Q: What does PBEsol give for rhombohedral Ga4BP5 in R3m (at a pressure of 6 GPa)?
A: The reciprocal of the direction-averaged inverse hole effective mass is 0.237 m_e.

Task: estimate the r²SCAN result for orthorhombic NbPt in Pmma.
Answer: electronic DOS in a window of about ±0.2 eV centered on the Fermi energy 0.799 states/eV per atom, avg. Fermi velocity vF 4.395 10⁵ m/s, Hill-averaged shear modulus GH 111.6 GPa, Hill Young's modulus EH 291.0 GPa, Hill-averaged Poisson ratio 0.304 and polycrystalline longitudinal sound velocity 5.186 km s⁻¹

Task: estimate the HSE06+D3(BJ) result for triclinic C10H10Br2N2 in P-1 (at a pressure of 3 GPa).
Answer: volume per atom 9.9 Å^3/atom

Q: What does r²SCAN give for LaYO3 in P-6m2 (+0.8% biaxial strain in the (0001) plane)?
A: The reciprocal of the direction-averaged inverse hole effective mass is 1.652 m_e, the total energy per atom referenced to zero strain is 1.530 meV per atom and the average in-plane stress (σxx + σyy)/2 (tensile > 0) is 1.677 GPa.

Q: What does PBEsol give for triclinic Cs2Cu2HfSe4 in P1?
A: The volume per atom is 28.6 Å^3/atom.

Q: What does r²SCAN give for triclinic Mg4Cd4Te3SSe4 in P1 (same cell size and shape as Mg4Pb4Te3SSe4)?
A: The average nearest-neighbor distance is 2.647 Å and the mean distance d_avg of the 6 nearest atoms from the Cd site is 3.066 Å.

Task: estimate the PBEsol result for tetragonal platinum monoboride in I4/mmm ([110]–[001] shear strain: +5.4%).
Answer: electronic DOS in a window of about ±0.2 eV centered on the Fermi energy 0.098 states/eV per atom, total energy per atom referenced to zero strain 6.836 meV per atom and shear stress component 2.983 GPa

Task: estimate the LDA result for tetragonal CaNiO2 in P4/mmm.
Answer: electronic DOS in a window of about ±0.2 eV centered on the Fermi energy 0.696 states/eV per atom, avg. Fermi velocity vF 2.278 10⁵ m/s, spin polarization ratio near the Fermi energy -44.83 % and maximum local spin moment 0.329 Bohr magnetons

Task: estimate the PBEsol result for tetragonal KBe4As3 in P4/mmm.
Answer: electron band mass 0.39 m_e

Q: What does GFN1-xTB (tight binding) give for tetragonal platinous sulfide (ε_biax = +1.5% in the (001) plane, all other strains zero) (remark: doubtful: it relaxed to a cell whose proportions differ from the given one's by over 8%)?
A: The lowest zone-center optical phonon frequency (negative if imaginary) is 75.76 cm^-1.

Q: What does Stillinger-Weber (force field) give for monoclinic Zn3SeTe2 in Cc?
A: The bulk elastic modulus is 69 GPa.

Q: What does LDA give for Ag8Ni in I4/mmm?
A: The electronic DOS in a window of about ±0.2 eV centered on the Fermi energy is 0.332 states/eV per atom.

Q: What does WC give for rhombohedral CsCrSe2 in R-3m?
A: The bulk elastic modulus is 49 GPa.

Task: estimate the MACE-MPA-0 (machine-learned potential) result for monoclinic BaSrSb2O6 in Cm.
Answer: lowest zone-center optical phonon frequency (negative if imaginary) 49.30 cm^-1

Q: What does HSE06 give for tetragonal PdPtNiGa in P4/nmm?
A: The volume per atom is 13.5 Å^3/atom.

Q: What does HSE06+D3 give for triclinic C22H24S2 in P-1 (at a pressure of 3 GPa)?
A: The longest S–X distance (X = first-shell neighbor) is 1.730 Å and the volume strain εV is -15.29 %.